DFT results

compound	symmetry	system	method	result
Cr2SnTeO8	Cmmm	-	r²SCAN+U	elastic constant C11 500 GPa; elastic constant C12 18.8 GPa; elastic constant C13 155 GPa; elastic constant C22 396 GPa; elastic constant C23 134 GPa; elastic constant C33 461 GPa
Sr16V8O31	P1	-	DFT-HSE06	max. abs. magnetic moment per V atom (within atomic spheres) 1.41 Bohr magnetons
IrP3O9	P-1	-	DFT-r2SCAN	number of 5d electrons per iridium atom in filled states 7.1; VBM-referenced center of mass of the occupied Ir 5d partial DOS -2.00 eV; number of 3p electrons per phosphorus atom in filled states 1.0; VBM-referenced center of mass of the occupied P 3p partial DOS -7.70 eV; number of 2p electrons per oxygen atom in filled states 4.8; VBM-referenced center of mass of the occupied O 2p partial DOS -5.39 eV
Sc5Pd3	P63/mcm	-	DFT-r2SCAN	λ_dip (reflectance) 390 nm; R_min at the reflectivity dip 35 %
Ni5Ga2Sb	I4/mmm	-	DFT-r2SCAN	ε1 at 633 nm -6.8; Im(ε) at 633 nm 15
Bi2Cu2HfO4S2	I4/mmm	-	DFT-HSE06	computed min. direct gap 1.76 eV; computed band gap with SOC 1.03 eV; computed smallest direct gap including spin–orbit coupling (SOC) 1.35 eV
Pd14CuIn	Amm2	-	DFT-r2SCAN	number of 5p electrons per indium atom in filled states 2.0; occupied In 5p band centre relative to EF -3.83 eV
AuIn4	Ccce	-	DFT-r2SCAN	small-sphere absorption in water over the 400–700 nm range 7.0 μm²/μm³; small-sphere absorption in water over the 700–1350 nm range 2.0 μm²/μm³
RaCN2	R-3m	-	r²SCAN + SOC	spin splitting ΔEVB 0.00 meV; spin-splitting parameter α of the valence band 0.00 eV Å; spin-splitting energy ΔE (CB) 0.00 meV; coefficient α of the linear-in-k spin splitting in the conduction band 0.00 eV Å
TlCoCrCl6	C2	-	DFT-HSE06	max. abs. magnetic moment per Cr atom (within atomic spheres) 2.77 Bohr magnetons; max. abs. magnetic moment per Co atom (within atomic spheres) 2.67 Bohr magnetons
AgBiCl4	C2/c	-	r²SCAN+rVV10 shifted to the HSE06 gap	principal refractive index at 589 nm (axis inclined 48° to c) 2.07; principal refractive index at 589 nm (14° from a) 2.11; refractive index for 589 nm light polarised parallel to the b-axis 2.16
Y2NiPd	Pmc21	-	DFT-r2SCAN	Fermi-level DOS projected onto Y 4d orbitals (per eV per Y atom) 0.88; Fermi-level DOS projected onto Ni 3d orbitals (per eV per Ni atom) 0.32; Fermi-level DOS projected onto Pd 4d orbitals (per eV per Pd atom) 0.10
KReBr6	C2/c	-	DFT-r2SCAN	Curie point temperature 133 K; mean-field ordering temperature 200 K; paramagnetic Curie temperature θp 200 K; energy width of the spin-wave spectrum 107 meV
La4Al5Br2	Cmmm	-	DFT-r2SCAN	Al–Al nearest-neighbor distance 2.56 Å; dNN(La–Br) 3.16 Å; dNN(La–Al) 3.21 Å
MgNiSn3	Cmmm	119Sn Mössbauer parameters	DFT-r2SCAN	average isomer shift relative to CaSnO3 or SnO2 2.03 mm/s
La3Cu4In2	C2/m	-	DFT-r2SCAN	width of the hyperbolic region 0.00 eV; avg. Im ε_inter for λ from 800 to 2500 nm 39
AgBi5S8	F-43m	-	r²SCAN+rVV10	energy separation ΔE to the next valence band 0.07 eV
SrScBi3	Pbcm	-	r²SCAN+rVV10	magnitude of the Sc quadrupole coupling constant 8.54 MHz; highest zero-field quadrupole resonance frequency of the Sc nuclei 1.64 MHz
MnFeCrO4	P4122	-	r²SCAN+U	B/G 2.86; longitudinal sound velocity 7.34 km/s; shear wave velocity 3.58 km/s; average elastic wave velocity vm 4.03 km/s; θD 540 K; glass limit of κ_lat 1.6 W/m·K
Ga2Al	C2/m	-	DFT-r2SCAN	DOS at the Fermi level 0.33 per eV per atom
La4BiTe3	R-3m	-	r²SCAN+rVV10	dNN(La–Te) 3.23 Å; dNN(La–Bi) 3.26 Å
WNiRhPt	I-4m2	-	DFT-r2SCAN	interband ε2 at 0.5 eV 35; interband ε2 at 0.75 eV 41; interband ε2 at 1 eV 32; interband ε2 at 1.25 eV 30; interband ε2 at 1.5 eV 32; interband ε2 at 2 eV 36
Rb3CdMn2Cl9	P-3m1	-	r²SCAN+U+rVV10	mean Bader effective charge QB of Rb 0.89 e; mean Bader effective charge QB of Cd 1.24 e; mean Bader effective charge QB of Mn 1.47 e; mean Bader effective charge QB of Cl -0.76 e
Rb2MnGeCl6	Fm-3m	-	r²SCAN+U+rVV10 shifted to the HSE06 gap	refractive index n (λ → ∞) 1.92; electronic contribution to the dielectric constant 3.68; index of refraction n for 589 nm light 1.99; Abbe number 17; optical absorption edge at 1 μm⁻¹ (direct transitions only) 3.71 eV; computed onset–gap separation (E_onset − E_gap) 0.28 eV
Hf5NbC5	C2/m	-	DFT-r2SCAN	average volume of hafnium atoms by Bader partitioning 13.3 Å³; average volume of niobium atoms by Bader partitioning 11.5 Å³; average volume of carbon atoms by Bader partitioning 13.6 Å³
Bi5Os2O12	C2/m	-	DFT-HSE06	computed band gap 0.87 eV
BaNi2Cu	R3m	-	DFT-r2SCAN	average volume of barium atoms by Bader partitioning 28.2 Å³; average volume of nickel atoms by Bader partitioning 17.4 Å³; average volume of copper atoms by Bader partitioning 16.5 Å³
silver hexafluoroarsenate (AgAsF6)	Fm-3m	-	DFT-r2SCAN	average volume of silver atoms by Bader partitioning 20.5 Å³; average volume of arsenic atoms by Bader partitioning 5.1 Å³; average volume of fluorine atoms by Bader partitioning 15.5 Å³
BaNpS3	Pnma	-	r²SCAN+rVV10	average volume of barium atoms by Bader partitioning 27.4 Å³; average volume of neptunium atoms by Bader partitioning 18.8 Å³; average volume of sulfur atoms by Bader partitioning 30.7 Å³
C17H14FNO3	P2_1	-	r²SCAN+rVV10	me* 30.00 m_0
BiCu2Te2	P6_3/mmc	-	r²SCAN+rVV10	average volume of bismuth atoms by Bader partitioning 24.0 Å³; average volume of copper atoms by Bader partitioning 14.5 Å³; average volume of tellurium atoms by Bader partitioning 33.1 Å³
NaScIn2F6	R3m	-	r²SCAN shifted to the HSE06 gap	optical absorption edge at 1 μm⁻¹ (direct transitions only) 4.36 eV; computed onset–gap separation (E_onset − E_gap) 0.25 eV; optical absorption edge at 10 μm⁻¹ (direct transitions only) 4.45 eV; 589 nm absorption coefficient due to k-conserving transitions 0.00 per μm; photovoltaic efficiency limit of a 0.5 μm film from direct optical transitions 0.0 %